Simulation summary

| Compound | Symmetry | Theory | Result |
|---|---|---|---|
| CaFe2B6 | Immm | r²SCAN + spin-orbit coupling | magnetic anisotropy constant 0.42 MJ/m³; magnetic anisotropy energy 0.10 meV per magnetic atom |
| monoclinic KGaH₃BP₂O₁₀ | C2/c | r2SCAN meta-GGA | mean Bader charge (K) 0.88 e; mean Bader charge (Ga) 2.12 e; mean Bader charge (H) 0.64 e; mean Bader charge (B) 2.46 e; mean Bader charge (P) 3.90 e; mean Bader charge (O) -1.52 e |